amorphous In-Ga-Zn oxide (In:Ga:Zn = 1:1:2), In atom (bonded to 5 O and 1 H; to 5 O without the defect; 2.18 Å from the defect) at interstitial H (charge -1; as H on metal; nearest metals Ga at 1.7 Å, Zn at 2.2 Å, In at 2.2 Å, Zn at 2.8 Å and In at 3.1 Å) by DFT-r2SCAN (remark: not checked against measurements; a learned potential made the glass; usually not the lowest form at this charge; without the cell's charged background, about 0.2 eV higher per unit of positive charge; with the core hole its sign may differ) -> initial-state In 1s core-level shift (CLS) from the mean In binding energy in the defect-free film 0.08 eV, initial-state chemical shift of the In 1s XPS binding energy from the same atom's defect-free value -0.21 eV
6-cation-layer rutile (P42/mnm) TiO2(110) slab in vacuum, 2×1 cell, bare, 2 Nd_Ti + 1 V_O per 38 Å² cell, dopants in the second cation layer by one-shot HSE06 on r2SCAN+rVV10 orbitals and geometries (remark: not checked against measurements; the k-mesh can miss a band edge; 4f levels left out) -> ionization energy of the surface near the dopants 8.49 eV, far-side ionization potential (IP) 8.32 eV